Computed values

Compound & Case & Theory & Remark & Mo Bader charge (ground state) [e] & net Bader charge of the core-ionized molybdenum atom, core-hole charge included [e] \\
\hline
bare Mo(110) & surface Mo atom (bonded to 10 Mo, and to C, O and Co of the adsorbate; 0.1 Å above the adsorbate-free surface's top heavy atom) beside the adsorbed product of the step Co(C5H5)(CO)* → Co(C5H5)* + CO* (earlier: CoCp(CO)2 dissociates at its bond to CO), coverage 0.89 per nm² & r2SCAN on r2SCAN+rVV10 geometries & the product may have lower forms & 0.36 & -0.09 \\